DFT results

Crystal; Space group; Theory; Remark; Result
ZnB₃O₄(OH)₃; P2₁/c; r2SCAN shifted to the HSE06 gap; -; "onset of direct absorption at 1 per μm 7.47 eV; theoretical onset above band gap 0.56 eV; onset of direct absorption at 10 per μm 8.37 eV; direct absorption at 589 nm 0.00 per μm; efficiency of an ideal solar cell 0.5 μm thick by direct absorption 0.0 %"
KTi₈O₁₆; P1̄; r2SCAN+U; -; states at the Fermi level 0.12 per eV per atom
GdDyBr6; C2; r2SCAN+rVV10; 4f levels left out; theoretical least direct gap 3.48 eV
La₈CO₄N₃; R3̄m; r²SCAN; -; "field gradient Vzz (C) 0.12 ×10²¹ V/m²; field gradient's asymmetry (C) 0.00; field gradient Vzz (N) 0.26 ×10²¹ V/m²; field gradient's asymmetry (N) 0.81; quadrupole coupling size (N) 0.131 MHz; highest NQR line (N) 0.125 MHz"